| compound | symmetry | case | functional | remark | result |
|---|---|---|---|---|---|
| reaction (EtCp)* → cyclo[C(CHCH3)CHCHCHCH]* + H* on Al-terminated NiAl(100) | - | - | harmonic transition-state theory on r2SCAN+rVV10//rev-vdW-DF2 | the same calculation in rev-vdW-DF2 missed its lab check on barriers | lg(k_fwd/s⁻¹) at 200 °C 4.8; lg(k_fwd/s⁻¹) at 300 °C 6.3; lg(k_fwd/s⁻¹) at 400 °C 7.3; log10 of the backward rate constant in site⁻¹ s⁻¹ at 300 °C and unit coverages 2.0 |
| O + Zn(C₂H₅)₂ → OH + Zn(C₂H₄)(C₂H₅) (abstraction, gas phase) | - | - | ωB97M-V//ωB97X-D3(BJ) | this method missed its lab check on activation energies; the saddle lies below the separated products | enthalpy barrier at 298 K with respect to the free reactants on the triplet potential energy surface -92.2 kJ/mol |
| amorphous In-Zn oxide (In:Zn = 1:2) | - | O atom (bonded to 2 In and 2 Zn; 1.74 Å from the defect) at interstitial H (charge +1; as a hydroxyl; nearest metals Zn at 2.3 Å, Zn at 2.4 Å, In at 2.5 Å, Zn at 2.5 Å and Zn at 2.6 Å) | LAK on r2SCAN geometries | such values missed their lab check; a learned potential made the glass | ¹⁷O NMR quadrupolar coupling parameter C_Q 2.06 MHz |
| InGaZnO4 | P2/m | Ga on Zn's site next to a vacancy of In, with its cations ordered, on the In site with 6 O neighbours at a mean 2.19 Å, net spin 1 μB at charge -1 and 0 μB at charge -2 | r2SCAN + one-dimensional multiphonon theory with HSE06 coupling | such values missed their lab check badly, and real capture can be far faster | direct multiphonon electron capture cross-section at 300 K, charge state -1 3.9e-19 cm² |
| an O vacancy in amorphous In-Sn-Zn oxide (In:Sn:Zn = 1:1:1) | - | Fermi level at the conduction band minimum, against ½O2 | r²SCAN | a learned potential made the glass; not checked against measurements; some of its traps are shallow in r2SCAN, and may ionise in a larger cell | SD of E_form over sites (charge state 0) 0.39 eV |
| cubic Dy₂O₃ | - | lithium atom occupying a dysprosium lattice site (Li_Dy), Wyckoff 8a site, 6-fold coordinated by O, mean neighbour distance 2.28 Å | r²SCAN | this charge state isn't settled | nearest-neighbour distance d_NN of Li (neighbour: O), charge +2 1.97 angstrom; Li off-site displacement, q = +2 0.79 angstrom; nearest-neighbour distance d_NN of Li (neighbour: O), charge +1 1.96 angstrom; Li off-site displacement, q = +1 0.66 angstrom; nearest-neighbour distance d_NN of Li (neighbour: O), charge -1 2.06 angstrom; Li off-site displacement, q = -1 0.33 angstrom |
| bare Mo(110) | - | band of the Si-H stretch of SiH bonded to three Mo (one mode per cell) at the reacting site before the step Cl* + SiH3* → SiH3Cl (earlier: SiH3Cl dissociates at its bond to Cl), 1.1 nm² cell | r2SCAN+rVV10 | not checked against measurements | per-cell infrared absorption intensity for light polarized normal to the surface 32 km/mol |
| Si(110):F (1 F per top Si) | - | etch step F2(g) → F (on the site's own Si and its neighbour Si) + F (on the site's own Si), with the surface's Si-Si (the named bond) parted (the first reaction of F2 near the Si-Si chain bond of (*Si)(*SiF)SiF2; once the site has reacted with 1 F2), simulation cell of 1.25 nm² | RPBE//r2SCAN+rVV10 | not checked against measurements | energy of adsorption before reaction (negative = favourable) 0.08 eV; energy of the product state with respect to the non-interacting reactants -5.77 eV |
| Si in place of Hf at the 180° domain wall on (100) in polar orthorhombic (Pca21) HfO2 | - | with the tetragonal pattern reversed and the polar layers in register, charge 0, defect at (0, 0, 0) of the non-polar parent's cell, one defect per 51 Å² of wall, wall moving with oxygen crossing the cation plane | r2SCAN+rVV10 | not checked against measurements | activation energy for motion of an equal area of pristine domain wall 0.097 eV |
| alpha-Al₂O₃ | - | complex formed by a calcium atom occupying an aluminum lattice site and a nitrogen atom occupying an oxygen lattice site (Ca_Al–N_O), charge +1, spin 1/2, about C1 symmetry, nucleus: Al with 6 O at 1.83 to 2.01 Å, 2.63 Å from the atom with the most spin | DD-PBE0 on HSE06 geometries | this charge is never the stable one | ²⁷Al C_Q 1.75 MHz; Voronoi spin population of the atom 0.004 electrons |
| the reaction Ru(CH2CHCHCH2)(PhEt)* + O* → Ru(PhEt)* + CH2CHCHCH2O* on Ru(10-11) | - | PhEt: ethylbenzene | harmonic transition-state theory on rev-vdW-DF2 | this method missed its lab check on barriers; an adsorbate's ring lies on the surface, and has nearly left its metal; the barrier may be far too high, as the path may not begin at the reactant's lowest pose; an earlier saddle may be higher | log10 of the forward rate constant in s⁻¹ at 200 °C, per site at unit coverages -10.7; log10 of the forward rate constant in s⁻¹ at 300 °C, per site at unit coverages -6.4; log10 of the forward rate constant in s⁻¹ at 400 °C, per site at unit coverages -3.4 |
| SiH(SiH₃)(OH)-H dissolved in H2O | - | bond at the dash intact, prior to any attack | ωB97M-V/SMD//B3LYP-D4 | - | Wiberg bond order (WBO) of the silicon–hydrogen bond to the leaving group 0.91; net atomic charge of the silicon centre from intrinsic atomic orbitals 0.87 e; charge of the departing H atom in the intrinsic atomic orbital basis -0.18 e; ε_HOMO -10.130 eV; lowest unoccupied molecular orbital (LUMO) energy (state may be diffuse) 0.879 eV |
| Zn-substituted wurtzite BeO (33.3% cation-site substitution) | - | zero stress, one Be₃₂Zn₁₆O₄₈ SQS supercell, coherent switching path through the planar layered-hexagonal structure | GGA-PBEsol | not checked against measurements | polarization reversal barrier 255.3 meV per formula unit; total energy change on polarization reversal with the dopant configuration frozen 0.9 meV per formula unit |
| interfacial Ge in the Cu(111)/SiO₂(0001) coincidence interface (crystalline SiO₂, α-quartz structure, O-terminated) | - | one solute atom per 0.66 nm², with SiO₂ strained 2.8% and 2.8% to fit a 4:1 surface-cell match at 0° rotation | GGA-PBEsol | not checked against measurements; an idealized interface, with no sites tried inside the SiO2 | min E_seg vs. substitutional solute in bulk Cu (E_seg < 0: segregation favored) -0.28 eV |
| elementary step SiH₃N(CH₃)₂* → SiH₂N(CH₃)₂* + H* on the Si termination of NbSi₂(101̄2) at 6.5 nm⁻² Br precoverage | - | in-plane cell area 1.53 nm² | RPBE//rev-vdW-DF2 | the surface itself rearranges; the layer rearranges into a higher form than its reference, and a lower one may exist; getting through the layer probably has a higher barrier | E_TS relative to the gas-phase reactant 1.86 eV |
| amorphous phase of In-Ga-Zn-O with 5:1:6 cation stoichiometry | - | O atom (bonded to 2 In and 1 Zn; 3.57 Å from the defect) at an O vacancy (charge +2; the missing O was bonded to 1 In and 3 Zn; nearest metals Zn at 2.2 Å, In at 2.3 Å, Zn at 2.3 Å, Zn at 2.9 Å and Zn at 3.7 Å) | LAK on r2SCAN geometries | such values missed their lab check; a learned potential made the glass; includes a lasting rearrangement of the glass | ¹⁷O NMR quadrupolar coupling parameter C_Q 3.82 MHz |